Calculated properties

When bismuth substituting for sulfur (site 2 of 2) in 4H-SnS2 (P63mc) (1 out of 16) is calculated with HSE06+D3(BJ), the energy of substitution is 2.5 eV. When Ca substituting for Cd in wurtzite CdS (P63mc) (1 in 18) is calculated with r²SCAN, the energy of substitution is -2.6 eV. We ran GGA-PBEsol on P substituting for As in Hf6MnAs2 (P-62m) (1 in 6) and found that its energy of substitution is -0.4 eV. When selenium substituting for sulfur (site 4 of 4) in PbZnS2 (P3m1) (1 out of 16) is calculated with LDA (remark: doubtful: it includes the strain energy of another functional's geometry), the energy of substitution is 0.1 eV. When magnesium substituting for zinc (5-fold site) in Ca3Cu3Zn8 (C2/m) (1 out of 16) is calculated with GGA-PBEsol, the energy of substitution is 0.4 eV. When Bi substituting for Si in Ti2SiN (P63/mmc) (1 in 8) is calculated with PET-OMat-S (machine-learned potential), the energy of substitution is 2.2 eV. When nitrogen substituting for carbon in Hf4ZrC4 (I4/m) (1 out of 16) is calculated with PET-OMat-S (machine-learned potential), the energy of substitution is -1.9 eV. We ran OFR2 on tin substituting for antimony in NaHgPbSb (F-43m) (1 out of 8) (remark: doubtful) and found that its energy of substitution is 0.4 eV. We ran r²SCAN on ruthenium substituting for rhodium in RhBiSe (P213) (1 out of 8) (remark: doubtful) and found that its energy of substitution is 1.1 eV. We ran LDA on bismuth substituting for tin in YZnSn (P63/mmc) (1 out of 12) (remark: doubtful: it includes the strain energy of another functional's geometry) and found that its energy of substitution is 0.4 eV. When lanthanum substituting for molybdenum in beta-MoGe2 (I4/mmm) (1 out of 9) is calculated with r2SCAN+SOC, the energy of substitution is 2.4 eV. We ran HSE06 on tin substituting for germanium (9-fold site) in WCoGe (P31m) (1 out of 9) (remark: doubtful: the cells may be in different spin or electronic states, so their differences needn't come from the stated change) and found that its energy of substitution is 1.0 eV.